We ran r2SCAN on K3ScH6 (C2/m, #12) and found that its electron band mass is 0.88 m_e.

We ran HLE16 on SnCd3Se4 (I-42m) and found that its electron band mass is 0.81 m_e.

When ordered Mg0.25Hg0.75Se0.25Te0.75 (Pmm2, #25) is calculated with HSEsol, the electron band mass is 0.05 m_e.

Experiment gives InAs (cubic, F-43m) an electron mass of 0.023 m_e. We ran TASK on wurtzite InAs (P6_3mc, #186) and found that its electron band mass is 0.04 m_e.

When Ca2PtO4 (Pbam) is calculated with PBEsol, the electron band mass is 1.00 m_e.

We ran r²SCAN+D3(BJ) on a sheet of HfZrS3Se (C2/m) (5 layers) and found that its electron band mass is 0.42 m_e.

We ran PBEsol on CaZnO2 (Pnma, #62) and found that its electron band mass is 0.34 m_e.

We ran LAK on CsCdBr2Cl (P4/mmm, #123) and found that its electron band mass is 0.24 m_e.

When CuBSTe (I2_12_12_1, #24) is calculated with SOGGA, the electron band mass is 0.41 m_e.

When NaCu3ZrSe2S2 (Cmm2, #35) is calculated with r2SCAN, the electron band mass is 0.34 m_e.

We ran PBEsol on ordered CuInSi0.5Ge0.5Se4 (C2, #5) and found that its electron band mass is 0.13 m_e.

When LiCuZnHfS4 (P222, #16) is calculated with PBEsol, the electron band mass is 0.50 m_e.